We ran PET-OMat-S (machine-learned potential) on Fe2 Hf5 Ni2 Zr7 (C2, monoclinic) and found that its polycrystalline transverse sound velocity is 2.104 km s⁻¹ and its θD from elastic constants is 261.9 K. We ran r2SCAN+D3(BJ) on a 2D sheet of In2 S1 Se1 Te1 (Cm, monoclinic) (3-layer) (remark: doubtful) and found that its electron work function is 5.19 eV. When Ag1 Al1 S2 (010) (Pna2_1, orthorhombic) (3.9 Å thin film) is calculated with hybrid DFT (HSE06), the ionization potential is 6.99 eV. We ran hybrid DFT (HSE06) on Ba4 Se1 Te3 (Cmmm, orthorhombic) and found that its directional harmonic mean hole mass ⟨1/mh*⟩⁻¹ is 0.424 mₑ. When Co4 Ir1 Ru2 (R3m, rhombohedral) is calculated with MACE-MPA-0 (machine-learned potential), the E_f is 0.15 eV atom⁻¹. We ran DFT-LDA on a S dopant on a Br site (S_Br) (4-fold site) in Ag2 Br3 Cs1 (Cmcm, orthorhombic) (sublattice concentration 1/12) and found that its theoretical widest DOS gap near the Fermi level EF is 1.413 eV and its theoretical HOMO-LUMO gap is 0.067 eV. When a Se dopant on an O site (Se_O) in F1 O1 Sc1 (P4_12_12, tetragonal) (sublattice concentration 1/16) is calculated with DFT (PBEsol), the substitution energy is 5.01 eV. When the (100) surface of Rb4OBr2 (I4/mmm) (5.4 Å film) is calculated with HSE03, the theoretical electronic band gap is 1.67 eV. When O substituting for N in Al2NP (P-4m2) (1 in 8) is calculated with hybrid DFT (HSE06), the density of states within about 0.4 eV of the Fermi energy is 0.054 states/eV per atom. When orthorhombic BiF3 (100) (6.5 Å thin film) is calculated with hybrid DFT (HSE06), the ionization potential is 8.77 eV. When Se4 Sr5 Te1 (I4/mmm, tetragonal) is calculated with DFT (PBEsol), the cell volume per atom is 31.2 Å^3/atom. When undoped O4 Si1 Zn2 (willemite, R-3) is measured, the band gap is 5.4 eV. When a Mn dopant on a Zn site (Mn_Zn) in O4 Si1 Zn2 (I-42d, tetragonal) (sublattice concentration 1/12) is calculated with hybrid DFT (HSE06), the theoretical widest DOS gap near the Fermi level EF is 3.561 eV, the theoretical HOMO-LUMO gap is 3.561 eV, the net spin magnetic moment per cell is 5 μB and the max. atomic spin moment ms is 4.296 μB. When a Ga dopant on a Hg site (Ga_Hg) (site 2 of 2) in Cd1 Hg3 Te4 (P-4m2, tetragonal) (sublattice concentration 1/12) is calculated with PET-MAD-S 1.6+D3(BJ) (machine-learned potential), the substitution energy is -0.55 eV. We ran DFT (r2SCAN) on Ni1 Rh5 (110) (P4/mmm, tetragonal) (7.5 Å thin film) and found that its density of states within about 0.2 eV of the Fermi energy is 2.028 states/eV per atom. When Ag4 Pd3 Pt1 Rh4 (Cm, monoclinic) is calculated with DFT (r2SCAN), the mean nearest-neighbour (NN) distance of platinum for a coordination number of 12 is 2.769 Å and the mean nearest-neighbour (NN) distance of palladium for a coordination number of 12 is 2.768 Å. We ran HISS on the (11-20) surface of CuAl4 (R-3m) (11.2 Å film) and found that its density of states within about 0.2 eV of the Fermi energy is 0.325 states/eV per atom. We ran LDA+U on a P dopant on an O site (P_O) (site 1 of 5) in monoclinic InVO4 (C2/m, monoclinic) (sublattice concentration 1/32) and found that its net spin magnetic moment per cell is 1 μB and its max. atomic spin moment ms is 0.447 μB. When L21 TmPd2In is calculated with hybrid DFT (HSE06), the density of states within about 0.4 eV of the Fermi energy is 1.330 states/eV per atom, the degree of spin polarisation around EF is -70.02 % and the max. atomic spin moment ms is 1.764 μB. We ran optPBE-vdW on Ba1 O4 Sr3 (Amm2, orthorhombic) and found that its cell volume per atom is 24.2 Å^3/atom. When Ca2PdNiAs4 (Pm) is calculated with hybrid DFT (HSE06), the theoretical electronic band gap is 0.00 eV. When Hf1 Mg1 Zn1 Zr1 (110) (P4mm, tetragonal) (6.5 Å thin film) is calculated with BLYP, the density of states within about 0.2 eV of the Fermi energy is 1.067 states/eV per atom. We ran optPBE-vdW on Hf3 N4 Nb1 (11-20) (R-3m, rhombohedral) (7.9 Å thin film) and found that its density of states within about 0.2 eV of the Fermi energy is 0.534 states/eV per atom. When Br1 Cl1 In2 O8 Sb4 (I4/mmm, tetragonal) is calculated with DFT (PBEsol), the cell volume per atom is 15.1 Å^3/atom. When a Cd dopant on a Zn site (Cd_Zn) (next to 2 Ge and 1 Zn) in Ge1 La2 Zn3 (Pmm2, orthorhombic) (sublattice concentration 1/12) is calculated with DFT (r2SCAN), the cell parameter a is 4.232 Å, the unit-cell parameter b is 4.367 Å, the length of lattice vector c is 7.716 Å, the average distance from the dopant site to its 3 nearest neighbors is 2.664 Å and the lattice volume change on a per-atom basis is 1.359 %. When Ba1 O4 Te1 (001) (P2_1/c, monoclinic) (6.8 Å thin film) is calculated with hybrid DFT (HSE06), the theoretical smallest direct gap is 4.321 eV. When a neutral Se-on-Te antisite (Se_Te) (site 6 of 6) in Ge4 Se1 Sn3 Te6 (Cm, monoclinic) (42-site supercell, all Δμ = 0 relative to the elemental phases) is calculated with DFT (r2SCAN) (remark: doubtful), the E_form is -0.18 eV. We ran r2SCAN-L on a neutral Fe-on-Ge antisite (Fe_Ge) (site 2 of 3) in Fe11 Ge5 (Pm-3m, cubic) (calculated in a cell of 32 atoms) and found that its density of states within about 0.4 eV of the Fermi energy is 0.948 states/eV per atom, its degree of spin polarisation around EF is -42.55 %, its net spin magnetic moment per cell is 47.69 μB and its max. atomic spin moment ms is 2.781 μB. We ran rVV10 on B1 Se1 (P-3m1, trigonal) and found that its directional harmonic mean hole mass ⟨1/mh*⟩⁻¹ is 0.557 mₑ. We ran hybrid DFT (HSE06) on a neutral Pd-on-Pt antisite (Pd_Pt) in Pd1 Pt1 Rh1 Sn1 (Pmmm, orthorhombic) (32-site supercell, all Δμ = 0 relative to the elemental phases) (remark: doubtful: it includes the strain energy of another functional's geometry) and found that its E_form is -0.01 eV. When the neutral Cu vacancy (V_Cu) (site 3 of 3) in Al6 Cu3 Ru1 (P3m1, trigonal) (calculated in a cell of 40 atoms) is calculated with DFT (PBEsol), the density of states within about 0.4 eV of the Fermi energy is 0.241 states/eV per atom. We ran r2SCAN+D3(BJ) on a Se dopant on a N site (Se_N) (next to 3 Mg and 2 Ta) in Mg2 N3 Ta1 (C2/c, monoclinic) (sublattice concentration 1/24) and found that its theoretical widest DOS gap near the Fermi level EF is 1.876 eV and its theoretical HOMO-LUMO gap is 0.000 eV. We ran DFT (r2SCAN) on Cr1 Ir1 Ni1 (010) (P2_1/m, monoclinic) (6.2 Å thin film) and found that its mean nearest-neighbour distance is 2.476 Å, its film thickness measured between the outermost atomic centers is 4.123 Å and its minimum atomic pair distance r_min is 2.440 Å.